First-principles data

We ran r2SCAN on an Y–P defect pair (Y<sub>Ge</sub>–P<sub>Ge</sub>) in hexagonal GeO<sub>2</sub> (charge 0, C1 symmetry, local vibrational mode: the highest of 9, mainly a stretch of O-P) (remark: its lab check passed, but had no case like this) and found that its Δω<sub>harm</sub> (¹⁶O → ¹⁸O at an O site 1.49 Å from the defect P) is -35.9 cm-1.
When a Sc–C defect pair (Sc<sub>Hf</sub>–C<sub>O</sub>) in monoclinic HfO<sub>2</sub> in #14 (charge 0, at a 3-fold site of O, C1 symmetry, local vibrational mode: the only one, mainly a stretch of O-C) is calculated with r2SCAN (remark: its lab check passed, but had no case like this), the Δω<sub>harm</sub> (¹²C→¹³C at defect C) is -26.8 cm-1 and the Δω<sub>harm</sub> (¹⁶O → ¹⁸O at an O site 1.40 Å from the defect C) is -18.0 cm-1.
When a Sn–Si defect pair (Sn<sub>Zn</sub>–Si<sub>Zn</sub>) in wurtzite OZn (charge +2, Cs symmetry, local vibrational mode: the highest of 6, mainly a stretch of O-Si) is calculated with r2SCAN (remark: its lab check passed, but had no case like this), the Δω<sub>harm</sub> (²⁸Si→³⁰Si at defect Si) is -10.9 cm-1 and the Δω<sub>harm</sub> (¹⁶O → ¹⁸O at an O site 1.62 Å from the defect Si) is -29.6 cm-1.
We ran r2SCAN on a Mg–Fe defect pair (Mg<sub>Ga</sub>–Fe<sub>Ga</sub>) in wurtzite GaN (charge 0, Cs symmetry, local vibrational mode: the highest of 3, mainly a stretch of N-Mg, in a phonon gap) (remark: its lab check passed, but had no case like this) and found that its harmonic isotopic frequency shift on replacing ²⁴Mg with ²⁶Mg at the defect's Mg site is -2.7 cm-1 and its change in harmonic vibrational frequency upon ¹⁵N labeling of one ¹⁴N located 2.11 Å from the Mg of the defect is -9.3 cm-1.
We ran r2SCAN on a Si–S defect pair (Si<sub>C</sub>–S<sub>C</sub>) in 4H-CSi (4H polytype, charge +2, C1 symmetry, local vibrational mode: the highest of 3, in a phonon gap) (remark: its lab check passed, but had no case like this) and found that its Δω<sub>harm</sub> (²⁸Si→³⁰Si at defect Si) is -10.9 cm-1.
When a H–Sn defect pair (H<sub>i</sub>–Sn<sub>In</sub>) in CuAu-I ordered As<sub>2</sub>GaIn in #115 (In and Ga in alternate (001) planes (the real alloy is mostly random), charge 0, Cs symmetry, local vibrational mode: the 3rd highest of 3, a bend or wag of H across its bond to Sn) is calculated with r2SCAN, the H→D isotope shift of the defect's harmonic vibrational frequency is -188.5 cm-1 and the harmonic frequency ratio r = ω(H)/ω(D) for deuterium substitution of the defect's hydrogen is 1.402.
We ran r2SCAN on a H–vacancy defect pair (H<sub>i</sub>–V<sub>P</sub>) in zinc-blende GaP (charge -1, Cs symmetry, local vibrational mode: the highest of 3, mainly a stretch of Ga-H) (remark: rough, as the stretch pulls hard on its neighbours) and found that its H→D isotope shift of the defect's harmonic vibrational frequency is -454.8 cm-1 and its harmonic frequency ratio r = ω(H)/ω(D) for deuterium substitution of the defect's hydrogen is 1.403.
When Si on Hf's site next to Si on Hf's site in HfSiO4 in I41/amd (charge +3, C1 symmetry, local vibrational mode: the 4th highest of 4 found about its light atoms, in a phonon gap) is calculated with r2SCAN (remark: its lab check passed, but had no case like this; further local modes may be missing; may lie within the host's longitudinal optical band), the vibrational isotope shift Δν in the harmonic approximation with both Si atoms of the complex changed from ²⁸Si to ³⁰Si is -5.3 cm-1.
We ran r2SCAN on a Sn–O defect pair (Sn<sub>C</sub>–O<sub>C</sub>) in diamond (C) (charge -1, C1 symmetry, local vibrational mode: the only one, mainly a stretch of C-O) and found that its Δω<sub>harm</sub> (¹⁶O → ¹⁸O at the defect O) is -33.2 cm-1 and its ¹²C→¹³C isotope shift of the harmonic frequency for one C atom 1.29 Å from the defect's O is -28.1 cm-1.
We ran r2SCAN on a H–vacancy defect pair (H<sub>i</sub>–V<sub>Mo</sub>) in 2H-MoS<sub>2</sub> in #194 (2H polytype, at the measured lattice, charge -3, Cs symmetry, local vibrational mode: the highest of 3, mainly a stretch of S-H) (remark: the structure may be metastable in r2SCAN) and found that its H→D isotope shift of the defect's harmonic vibrational frequency is -722.6 cm-1, its harmonic frequency ratio r = ω(H)/ω(D) for deuterium substitution of the defect's hydrogen is 1.394 and its isotopic shift of the harmonic frequency on replacing ³²S with ³⁴S at one site 1.35 Å from the H atom of the defect is -2.2 cm-1.
When a H–Cl defect pair (H<sub>i</sub>–Cl<sub>O</sub>) in monoclinic O<sub>2</sub>Zr (charge -1, at a 3-fold site of O, C1 symmetry, local vibrational mode: the 3rd highest of 3) is calculated with r2SCAN, the Δω<sub>harm</sub> (¹⁶O → ¹⁸O at an O site 2.31 Å from the defect H) is -2.1 cm-1.